Computed values

We ran HSE06-D3(BJ)//r2SCAN+rVV10 on the reaction Hf(NO3)4 → Hf(NO3)3* + NO3* at a full inhibitor layer of acetic acid (bound by AcOH + OH* → C2H3O2* + H2O; 6.7 per nm²), less one molecule per cell, on a-HfO<sub>2</sub> with an OH site density of 6.7 sites/nm² (lateral cell area: 1.19 nm²) (remark: not checked against measurements; an unconfirmed saddle; one patch of a glass that a learned potential made) and found that its apparent barrier (transition state vs. separated reactants) is 0.73 eV, its activation energy from the adsorbed state is 2.25 eV and its ΔE<sub>TS</sub> = E<sub>TS</sub>(with inhibitor) − E<sub>TS</sub>(without inhibitor), best site on each surface is 3.01 eV.